La3 S12 Sc4 Y1 (Pm) was studied in MACE-MPA-0 (machine-learned potential), where its incompressibility equals 73 GPa. Cu2 Ni1 Sc3 (Cmmm) (+3% biaxial strain in the (001) plane) was studied in DFT (PBEsol), where its V/N equals 16.5 Å3/atom. Within r2SCAN meta-GGA, Al4 Ge2 La1 Ni1 (R-3m) (+2% biaxial strain in the (0001) plane) is found to have a V/N of 20.1 Å3/atom. Within PET-OMat-S (machine-learned potential), Ir3 Ru3 W2 (P-6m2) is found to have a minimum optical phonon frequency ω_min at the Γ point (imaginary modes negative) of 103.5 cm-1. Within r2SCAN+D3(BJ), ordered BeGeP0.5As1.5 (C2) is found to have a ΔEf of -0.26 eV/atom. Within r2SCAN meta-GGA, chalcopyrite AgAlSe2 (I-42d) (-1% uniaxial strain along [001]) is found to have a strain energy per atom of 0.211 meV per atom and a uniaxial normal stress (compression negative) of -0.278 GPa. ordered Sr0.5Ca0.5Se3 (P-4) (on the lattice of SrCaS6) was studied in DFT (PBEsol), where its minimum optical phonon frequency ω_min at the Γ point (imaginary modes negative) equals 75.49 cm-1. Within DFT (PBEsol), Cd1 K1 Li1 O2 (P3m1) is found to have an effective mass of electrons of 0.29 m_e. Experiment gives Al1 Nb2 (P42/mnm) a density of 6.895 g/cm³ (X-ray). Within r2SCAN meta-GGA, Al1 Nb2 (Fmmm) is found to have a crystal density of 6.802 g/cm³, a ⟨dNN⟩ of 2.808 Å, a length of lattice vector a of 3.542 Å, a unit-cell edge length b of 4.358 Å, a lattice parameter c of 13.46 Å and a mean bond length between the Nb site and its 8 nearest neighbours of 2.846 Å. C3 Mo4 V2 (P31m) was studied in HSE06 hybrid DFT, where its V/N equals 11.7 Å3/atom. Within MACE-MPA-0 (machine-learned potential), HfTi3Ga2 (P-3m1) is found to have a Voigt–Reuss–Hill shear modulus of 74.40 GPa, a polycrystalline Young's modulus (Hill) of 187.2 GPa, an elastic stiffness c11 of 239.2 GPa, an elastic stiffness c12 of 104.0 GPa, an elastic stiffness c13 of 63.86 GPa and an elastic stiffness c33 of 226.0 GPa. NbZn (P4/mmm) was studied in r2SCAN meta-GGA, where its DOS within ~0.2 eV of EF equals 0.428 states/eV per atom, its ⟨vF⟩ equals 6.400 10⁵ m/s, its free-carrier plasma energy averaged over all directions equals 5.777 eV, its intraband plasma frequency ωp (E ∥ ab) equals 6.647 eV, its c-axis Drude plasma frequency equals 3.428 eV and its ρ × λ (directional average) equals 10.40 10⁻¹⁶ Ω m². Within DFT (PBEsol), TiRuAl (Cmcm) (remark: without LO-TO splitting) is found to have an ω_max(Γ) of 474 cm-1. Within DFT-LDA, O1 Se4 Zn5 (I-4m2) is found to have an effective mass of electrons of 0.08 m_e. Within r2SCAN+rVV10, Bi1 Ga1 In2 S6 (Cm) is found to have a harmonic average of the effective mass of holes over crystal directions of 0.852 m_e. Within DFT-LDA, Pd3 Ta1 (Pmmn) is found to have a DOS within ~0.2 eV of EF of 0.540 states/eV per atom. famatinite-type Cu3AsSe4 (+0.8% uniaxial strain along [001]) was studied in HSE06 hybrid DFT, where its strain energy per atom equals 0.202 meV per atom and its uniaxial normal stress (compression negative) equals 0.375 GPa. Within PET-OMAD-S (machine-learned potential), In2 S2 Te1 (I41md) is found to have a Voigt–Reuss–Hill shear modulus of 11.03 GPa, a polycrystalline Young's modulus (Hill) of 27.49 GPa, an elastic stiffness c11 of 46.64 GPa, an elastic stiffness c12 of 2.39 GPa, an elastic stiffness c13 of 9.71 GPa and an elastic stiffness c33 of 27.72 GPa. Within MACE-MPA-0 (machine-learned potential), Ni5 V1 (Cmmm) is found to have a Voigt–Reuss–Hill shear modulus of 103.8 GPa, a polycrystalline Young's modulus (Hill) of 267.9 GPa, an isotropic Poisson ratio (VRH) of 0.291, a polycrystalline longitudinal sound velocity of 6.416 km/s, an aggregate shear-wave velocity VS of 3.483 km/s and a Debye temperature from elastic constants of 518.0 K. ordered In0.5Al0.5As0.25Sb0.75 (P3m1) was studied in LAK, where its ΔEf equals -0.30 eV/atom. Within DFT (PBEsol), SrMgTl2Cl6 (R-3) is found to have an incompressibility of 25 GPa. Within SevenNet-l3i5 (machine-learned potential), Hf1 N4 Nb1 Zr2 (Pmmm) is found to have a Voigt–Reuss–Hill shear modulus of 110.1 GPa, a polycrystalline Young's modulus (Hill) of 289.1 GPa, an isotropic Poisson ratio (VRH) of 0.314, a polycrystalline longitudinal sound velocity of 6.734 km/s, an aggregate shear-wave velocity VS of 3.510 km/s and a Debye temperature from elastic constants of 512.9 K. Within r2SCAN meta-GGA, Mn3 S2 Te2 Zn1 (Pm) (+3.6% shear strain between [001] and [010]) is found to have a maximum local spin moment of 4.387 μ_B, a strain energy per atom of 1.257 meV per atom and a shear stress of 0.444 GPa. Ca2 Mg1 Rh2 (Immm) was studied in DFT (PBEsol), where its V/N equals 20.8 Å3/atom.